1. IrNiSi2 (Pmm2): PET-OMat-S (machine-learned potential) volume per atom 13 Å^3/atom
2. Al8Ni4Th (I4/mmm, no. 139): PET-OMat-S (machine-learned potential) (remark: without LO-TO splitting) top zone-centre optical mode 368 cm^-1
3. BInN4Sc2 (Cm, no. 8): RPBE (remark: doubtful: this method may have relaxed the cell to another structure than the given one) volume per atom 15 Å^3/atom
4. Bi2Mn3Zr3 (R32, no. 155), in the ferromagnetic phase: DFT-PBE volume per atom 20 Å^3/atom
5. Co2Ge3Ni2Si (Pm, no. 6), [010] axis strained uniaxially by -3%: DFT (LDA) D(E) averaged from about 0.2 eV below to about 0.2 eV above EF 0.377 states/eV per atom, strain energy per atom 1.927 meV/atom, applied uniaxial stress (σ > 0 for tension) -1.900 GPa
6. TaSnS2Se2, sheet: DFT (LDA) (remark: doubtful) E_vac − EF 5.5 eV
7. Mn4NiZn5 (Cmmm, no. 65): DFT-PBEsol volume per atom 12 Å^3/atom
8. HfMnO6Sr2 (I4/m, no. 87): AM05 total magnetic moment per atom 0.3 Bohr magnetons per atom
9. perovskite barium zirconium trisulfide (Pnma, no. 62): DFT-r2SCAN bulk modulus B0 54 GPa
10. F6K2NaW (Fm-3m, no. 225): DFT-PBE ρ_calc 4.103 g cm⁻³, mean distance to the closest neighbouring atom 2.288 Å, lattice parameter a 8.645 Å, average of the 6 shortest interatomic distances from the W site 2.073 Å
11. MoNbRu2 (P4/mmm, no. 123): DFT-PBE D(E) averaged from about 0.2 eV below to about 0.2 eV above EF 1.147 states/eV per atom, mean Fermi speed 5.087 10⁵ m/s
12. IrMoO5 (Amm2, no. 38), -1.6% (001) biaxial strain: LAK D(E) averaged from about 0.2 eV below to about 0.2 eV above EF 0.230 states/eV per atom
13. AgRbSe (I4/mmm, no. 139): DFT-PBE E_f -0.7 eV per atom
14. SnGeO4 (P2/c), -2.4% biaxial strain in the (100) plane: B3LYP calculated smallest direct gap 4.117 eV
15. Al2SSe (P3m1, no. 156): PBE+D3(BJ) calculated bandgap energy 1.2 eV
16. Bi3In5 (R3m, no. 160): PET-OMAD-S (machine-learned potential) E_f 0.0 eV per atom